Crystal, Case, Theory, Remark, Result
am-InGaZnO4, "Ga atom (bonded to 4 O; to 5 O without the defect; 2.30 Å from the defect) at an O vacancy (charge +2; the missing O was bonded to 1 In, 1 Ga and 1 Zn; nearest metals Ga at 2.3 Å, In at 2.5 Å, Zn at 2.7 Å, Ga at 2.7 Å and Ga at 3.2 Å)", HSE06 on r²SCAN geometries, such values missed their lab check; a learned potential made the glass, ⁷¹Ga quadrupole coupling constant (C_Q) 16.3 MHz
Ti(CH3NCH2)(N(CH3)2) adsorbed on Si-terminated C54-TiSi2(111), -, r²SCAN+rVV10//rev-vdW-DF2, the same calculation in rev-vdW-DF2 missed its lab check, "formation energy taking Ti(s), CH4(g), NH3(g) and H2(g) as the reference states 2.27 eV"
the reaction HCl* + O* → OH* + Cl* on Al/Rh-terminated RhAl(110), -, r²SCAN+rVV10//rev-vdW-DF2, "the same calculation in rev-vdW-DF2 missed its lab check; no saddle, as the path falls straight to the products; the top lies below the separated reactants or products", peak energy of the proposed reaction pathway with respect to the separately adsorbed reactants -0.16 eV
H2S on the (100)-(2×1) face of diamond with one H per dimer atom, "coverage 0.99 × 10¹⁴ cm⁻², molecular state", r²SCAN+rVV10, not checked against measurements, adsorption energy (negative if bound) -0.16 eV